CaRuRh2Ga4 (R-3m)
functional: DFT (r2SCAN)
nearest neighbours (Rh–Ga): 2.50 Å
nearest neighbours (Ru–Ga): 2.53 Å
nearest neighbours (Ca–Ga): 3.09 Å

YMgAu2Al2 (P-3m1)
functional: DFT (r2SCAN)
nearest neighbours (Au–Al): 2.56 Å
nearest neighbours (Mg–Al): 2.91 Å
nearest neighbours (Y–Au): 3.20 Å

Mg2CuIn (I4/mmm)
functional: DFT (r2SCAN)
nearest neighbours (Mg–Cu): 2.95 Å
nearest neighbours (Mg–In): 2.95 Å

TmCr4Al8 (I4/mmm)
functional: DFT (r2SCAN)
nearest neighbours (Cr–Cr): 2.59 Å
nearest neighbours (Cr–Al): 2.60 Å
nearest neighbours (Al–Al): 2.73 Å
nearest neighbours (Tm–Al): 3.12 Å